DFT results

## rhombohedral Zr6CO (#155), V(Zr)[0] (next to 2 O), pure-element reservoirs, 32-atom supercell
DFT-r2SCAN results
defect formation energy: 2.92 eV

## orthorhombic Nb11W (#71), V(Nb)[0] (site 3 of 5), supercell size: 36 atoms, chemical potential limit: Nb-rich
PET-OMat-S (machine-learned potential) results
defect formation energy: 3.19 eV

## monoclinic Y6SiAs2Se3 (#12), V(Se)[0] (site 2 of 2), pure-element reservoirs, 36-atom supercell
DFT-PBEsol results
defect formation energy: 4.27 eV

## trigonal Ba3Ti2SnO9 (#164), V(O)[0] (next to 1 Sn and 1 Ti), pure-element reservoirs, 30-atom supercell
MS-B86bl results
remark: doubtful: it includes the strain energy of another functional's geometry
defect formation energy: 3.71 eV